HSE06 run on M-fergusonite praseodymium niobate (remark: 4f levels left out) finished: theoretical energy band gap = 5.31 eV